Crystal & Space group & System & Functional & Remark & Defect formation energy [eV] \\
\hline
Rh & Fm-3m & neutral Rh interstitial, 27-atom cell, from the pure elements & MACE-MPA-0 (machine-learned potential) & - & 7.64 \\
CoNi3Si8 & Cmmm & neutral Si vacancy (next to 2 Co, 2 Ni and 6 Si), 24-atom cell, from the pure elements & GGA-PBE & - & 1.51 \\
Si₂SnGe & Pmm2 & neutral Si vacancy (next to 4 Sn), relative to the pure elements, supercell of 24 atoms & GGA-PBEsol & - & 1.23 \\
Si2GeN4 & P21/m & neutral Si vacancy (site 2 of 2), 28-atom cell, from the pure elements & r²SCAN & - & 11.94 \\
SnS₂ & - & neutral Sn vacancy in a sheet, 36-atom supercell, Sn-rich conditions & MACE-MPA-0 (machine-learned potential) & - & 3.59 \\
NbTi₂N₃ & I4/mmm & neutral N vacancy (next to 4 Nb and 2 Ti), relative to the pure elements, supercell of 30 atoms & GGA-PBE & - & 1.72 \\
MoWS₂Te₂ & P3m1 & neutral Mo vacancy (next to 6 S), relative to the pure elements, supercell of 36 atoms & GGA-PBEsol & doubtful: it includes the strain energy of another functional's geometry & 5.93 \\
Ge₃Si₃N₈ & R3 & neutral Si vacancy, relative to the pure elements, supercell of 28 atoms & GGA-PBE & doubtful: it includes the strain energy of another functional's geometry & 9.42 \\
Mo₂TiSi₆ & C222 & neutral Ti vacancy, relative to the pure elements, supercell of 36 atoms & optB88-vdW & doubtful: it includes the strain energy of another functional's geometry & 2.86 \\
CoCu5 & R-3m & neutral Cu-on-Co antisite, 24-atom cell, Cu-rich & WC & doubtful: it includes the strain energy of another functional's geometry & 3.26 \\
Sn₄SSeTe₂ & P2/m & neutral S antisite on the Te site (site 1 of 2), biaxial ε_∥ = -1.5%, (001) plane in the ordered lattice's basis, cell size 32 atoms, μ_i at pure-element values & GGA-PBE & - & -0.19 \\
Sc4InN5 & C2/m & neutral O interstitial, 30-atom cell, from the pure elements & GGA-PBEsol & - & 0.82 \\